Computed values

(001) Sc3Au2Ga4 surface (C2/m), Ga termination above Sc; r²SCAN; tensile surface stress τ averaged over in-plane directions: 2.0 N/m
(100) Ti2In5 surface (P4/mbm), a half-occupied layer of In termination above In and Ti; r²SCAN; tensile surface stress τ averaged over in-plane directions: 1.2 N/m
(110) anti-Ruddlesden-Popper Ca4Sb2O surface, a half-occupied layer of Ca termination above Ca2Sb2O; r2SCAN+rVV10; tensile surface stress τ averaged over in-plane directions: 0.6 N/m
(001) Y4Mg3Ru2 surface (P2/m), Mg termination above Y; r²SCAN; tensile surface stress τ averaged over in-plane directions: 1.5 N/m
(100) CaNiSiN surface (P4/nmm), CaNiSiN termination above CaNiSiN; r²SCAN; tensile surface stress τ averaged over in-plane directions: 0.1 N/m
(103) MnNi2Al3 surface (P4/mmm), MnNi2Al3 termination above MnNi2Al3; r²SCAN; tensile surface stress τ averaged over in-plane directions: 2.2 N/m
(100) L21 Co2VAl surface, a half-occupied layer of Co termination above VAl; r²SCAN; tensile surface stress τ averaged over in-plane directions: 2.7 N/m
(10-14) CaAuAl4Ge2 surface (R-3m), Al termination above Al and Ge; r²SCAN; tensile surface stress τ averaged over in-plane directions: 0.8 N/m
(100) Ag2SiTe3 surface (P2_1/c), AgTe termination above Ag; r2SCAN+rVV10; tensile surface stress τ averaged over in-plane directions: -0.1 N/m
FeSc2S4 (Fd-3m), (111) surface, ending in half a plane of Sc over Fe; r²SCAN; tensile surface stress τ averaged over in-plane directions: 0.1 N/m
LiTiO(PO4) (Pnma), (001) surface, ending in half a plane of O over Ti, O, P, O, Li2O2, O, P, O, Ti and 4 O; r²SCAN; tensile surface stress τ averaged over in-plane directions: 1.1 N/m
(0001) Cu3Sn surface (P6_3/mmc), Cu3Sn termination above Cu3Sn; r²SCAN; tensile surface stress τ averaged over in-plane directions: 3.7 N/m